Computed values

Q: What does TPSSh give for monoclinic Pb₃STeSe (C2) (remark: doubtful: it includes the strain energy of another functional's geometry)?
A: The energy of mixing from Pb3SSe2 and Pb3STe2 in the C2/m structure is 10.69 meV/atom.

Q: What does DFT (PBEsol) give for monoclinic Pb₆S₂TeSe₃ (C2)?
A: The energy of mixing from Pb3SSe2 and Pb3STe2 in the C2/m structure is 5.791 meV/atom.